Calculated properties

r²SCAN predicts that the (110) surface plane of calcium gallium nitride (Ca3Ga2N4) (C2/c) (top layer Ca, then N, from the bulk band edges) has an EA of 0.33 eV.
HSE gives Be on Ga's site next to Cd on Ga's site in wurtzite GaN (P63mc) (remark: the host may rearrange around Be_Ga–Cd_Ga(+1)) a transition level ε(−1/+1) measured from the VBM of 0.48 eV and a transition level ε(−1/+1) measured down from the CBM of 2.72 eV.
r2SCAN with HSE06 band edges gives the point defect Vac_Cl in DyMoO4Cl (C2/m) (remark: further charges may be stable) a number of unpaired electrons (q = +1) of 0.00 and a number of unpaired electrons (q = 0) of 1.
r2SCAN with HSE06 band edges predicts that Mg on Ga's site in Ga2GeSe (I-42d) (in the growth that favours it most) has a defect formation energy ΔH_D,q (q = 0, E_F = E_V) of 1.89 eV and a defect formation energy ΔH_D,q (q = -1, E_F = E_V) of 2.18 eV.
r2SCAN+rVV10 gives HfTeSe (C2/m) a total DOS at the Fermi energy calculated with SOC of 0.04 per eV per atom.
r²SCAN predicts that Rh in dilute solid solution in delta-WN (P-6m2) (remark: it replaces W; with a chemical potential of 0.0 eV for the replaced atom) has a heat of solution ΔH_sol from the pure element of -0.17 eV.
r²SCAN gives the (100) surface of LaTiF7 (P21/c) (ending in F over TiF4, from the bulk band edges) an EA of 5.12 eV.
r2SCAN with HSE06 band edges predicts that Ca vacancy in Ca3MgO4 (Cmmm) (site 2a at 0 0 0) (remark: further charges may be stable) has a free-to-bound emission linewidth at room temperature (electron capture in charge state -1) of 0.69 eV.
r2SCAN with HSE06 band edges gives the point defect Mg_Al in gallium aluminum arsenide (GaAl2As3) (Cc) (position 4a, x/a = 0.5, y/b = 0.08, z/c = 0.5) a transition level ε(−1/0) measured from the VBM of 0.05 eV and a transition level ε(−1/0) measured down from the CBM of 2.03 eV.
r²SCAN predicts that the (001) surface of TiB (Pnma) (ending in B over Ti) has a Δz of surface B (positive away from the slab center) of -0.32 angstrom.
r²SCAN gives a vacancy of Si next to interstitial Li in diamond cubic Si (Fd-3m) a binding energy of the complex for Vac_Si (q = 0) + Li_i (q = +1) ⇌ (Vac_Si–Li_i) (q = +1) (energy cost of separating the pair) of 0.61 eV.
r2SCAN with HSE06 band edges predicts that the point defect N_Se in CuAl3P2Se2 (P-4m2) (at the chemical potential limit most favorable to the defect) (remark: further charges may be stable) has a midgap formation energy of 2.33 eV.
r2SCAN with HSE06 band edges gives the point defect Li_Hg in Cu2HgSnSeS3 (Cm) (at the chemical potential limit most favorable to the defect) a defect formation energy ΔH_D,q (q = 0, E_F = E_V) of 0.56 eV and a defect formation energy ΔH_D,q (q = -1, E_F = E_V) of 0.61 eV.
r²SCAN predicts that the (0001) Zr8C5N3 surface (R-3m) (top layer a half-occupied layer of Zr, then 4 C and, on the other side, top layer a half-occupied layer of Zr, then CN3) has a γ_avg of 3.59 J m-2 and a mean surface stress (f_xx + f_yy)/2 (tension positive) of -0.2 N/m.
r²SCAN predicts that the (100) surface of Ba3RuO7 (P4/mbm) (ending in Ba over O) has a tensile surface stress τ averaged over in-plane directions of 1.2 N/m.
r2SCAN+rVV10 gives PaO2Br (Cmcm) a mean atomic volume of 21.3 A^3/atom.